Calculated properties

According to r²SCAN, Al₅CoSc (space group P4/mmm, tetragonal) has a bulk modulus of 109 GPa.
At the r²SCAN level, BIr₂Zn₂ (space group Cmcm, orthorhombic) shows a bulk modulus of 217 GPa.